Simulation summary

RPBE//rev-vdW-DF2 run on the reaction HCOOH* → CHOH* + O* on Rh(111) precovered with 1.3 (Cp) per nm², 1.57 nm² cell (remark: any barrier to entering the layer is left out) finished: ETS − E(gas-phase reactant) = 1.21 eV